Computed values

According to DFT-LDA, Ta5Mo2 in R-3m has a near-Fermi-level density of states (DOS, window half-width ≈ 0.2 eV) of 0.980 states/eV per atom.

At the GGA-PBEsol level, the (110) surface of RuIr3 in P4/mmm (5.7 Å film) (remark: doubtful) shows a near-Fermi-level density of states (DOS, window half-width ≈ 0.2 eV) of 1.252 states/eV per atom.

At the GGA-PBEsol level, CuPtF6 in R-3 shows a near-Fermi-level density of states (DOS, window half-width ≈ 0.2 eV) of 0.683 states/eV per atom, a spin polarisation in the vicinity of the Fermi level of -99.87 %, a GH of 15.00 GPa, a VRH Young's modulus of 39.71 GPa, an elastic constant C11 of 49.94 GPa and an elastic constant C12 of 18.21 GPa.

At the GGA-PBEsol level, a (100)-oriented surface of tetragonal YFe₄Si₂ (yttrium iron silicide) in P4₂/mnm (10.5 Å thick film) shows a near-Fermi-level density of states (DOS, window half-width ≈ 0.2 eV) of 0.741 states/eV per atom, a spin polarisation in the vicinity of the Fermi level of -9.41 % and a largest atomic spin magnetic moment of 1.963 μ_B.

According to r2SCAN+D3(BJ), the (100) surface of Pd5Zn2Si in Pbam (8.1 Å film) has a near-Fermi-level density of states (DOS, window half-width ≈ 0.2 eV) of 0.367 states/eV per atom.

At the vdW-DF3-opt2 level, a (001)-oriented surface of tetragonal Ba-Rh-Sn compound BaRh₄Sn₆ in I4̄2m (14.4 Å thick film) shows a near-Fermi-level density of states (DOS, window half-width ≈ 0.2 eV) of 0.482 states/eV per atom.

At the HISS level, rhombohedral Sc-Pt-Cu-Al compound Sc₄PtCu₂Al in R3̄m shows a near-Fermi-level density of states (DOS, window half-width ≈ 0.2 eV) of 0.528 states/eV per atom.

According to TASK, cubic Ta-Ru-Co-Zn compound TaRuCoZn in F4̄3m has a near-Fermi-level density of states (DOS, window half-width ≈ 0.2 eV) of 0.125 states/eV per atom.